{"formula": "Ti6W3Ni2Pd", "sg": "Immm", "xc": "EAM (force field)", "vt (polycrystal) [km s⁻¹]": 2.350, "Debye temperature (elastic) [K]": 311.3}
{"formula": "K2Lu4TaNbO12", "sg": "Cm", "xc": "PBEsol", "vt (polycrystal) [km s⁻¹]": 2.302, "Debye temperature (elastic) [K]": 325.4}